With r2SCAN meta-GGA, we obtain for the (100) surface of Sr2PdO3 [Immm] (3.6 Å film) an electron affinity (EA) of 0.91 eV. With r2SCAN meta-GGA, we obtain for a (001)-oriented surface of rock-salt AgCl (13.6 Å thin film) an electron affinity (EA) of 4.14 eV. When AgCl (Fm-3m) is measured, the electron affinity is 3 eV.